DFT results

With r²SCAN+rVV10, we obtain for HCl/monolayer WSe2, freestanding (non-dissociative adsorption, θ = 0.66 nm⁻²) a sum of the net atomic Bader charges over the adsorbate of -0.03 e and an adsorption-induced vacuum level shift of 0.25 eV.